Calculated properties

Calculations on the (111) surface of L12 Fe3Pt (space group Pm-3m) (4.3 Å film) with PET-OMat-S (machine-learned potential) yield a surface energy γ of 1.93 J/m2.
With DFT (LDA), we obtain for ε-InSe (space group P-6m2) (remark: doubtful: it includes the strain energy of another functional's geometry) a heat of formation of -0.46 eV per atom. Experiment gives InSe (phase not stated) a formation enthalpy of -118 kJ/mol (powder, 298.15 K, uncertainty 13 kJ/mol, auxiliary data not documented, oxygen combustion calorimetry).
With HSE03, we obtain for thallium bismuth telluride (TlBiTe2) (space group R-3m) a calculated bandgap energy of 0.69 eV.
With rev-vdW-DF2, we obtain for a two-dimensional crystal of Hf2 S1 Se3 (space group Pm) (2 ML) a direction-averaged hole mass mh (harmonic mean) of 0.190 m0.
With DFT-PBEsol, we obtain for a neutral missing germanium atom in Ge3 N8 Si3 (space group P-6) (28-atom supercell, referenced to the pure elements) a ΔEf of 9.44 eV.
Calculations on carbon replacing nitrogen (site 3 of 4) in N3 Nb1 Ti2 (space group Pmmm) (C doping level: 8.33%) with DFT-r2SCAN yield a DOS near EF (about ±0.4 eV) of 0.421 states/eV per atom.
Calculations on a neutral missing gallium atom (site 2 of 2) in Al1 Ga2 O6 Sc1 (space group Cm) (30-atom supercell, referenced to the pure elements) with DFT-PBE yield a ΔEf of 8.47 eV.
Calculations on a two-dimensional crystal of H1 Si3 (space group P-3m1) (2 ML) with WC yield an ionization energy of 4.61 eV.